- Pt3Ni4 (space group R3, no. 146): r2SCAN DOS within ~0.2 eV of EF 1.080 states/eV per atom, spin polarization ratio near the Fermi energy -72.37 %, largest atomic spin magnetic moment 0.907 μB
- Fe3C (space group R-3c, no. 167), up-up-down spin configuration: PBEsol+SOC DOS within ~0.2 eV of EF 1.186 states/eV per atom, largest atomic spin magnetic moment 1.669 μB, magnitude of the largest atomic orbital magnetic moment 0.047 μB, energy relative to the FM-initialized state 89.94 meV per Fe atom